DFT results

- Cu(100) with Au in a quarter of its top layer: r²SCAN+rVV10 (remark: the added element's arrangement is assumed) d-band centre of top-layer Au relative to the Fermi level -4.26 eV, d-band centre of top-layer Cu relative to the Fermi level -2.52 eV